Computed values

formula; functional; remark; static dielectric constant ε0
amorphous Hf53La25Zr12Si10 oxide; r2SCAN; a learned potential made the glass; 20.0
a-ZnInGaOx (Zn:In:Ga = 43:30:27); r2SCAN; a learned potential made the glass; 13.9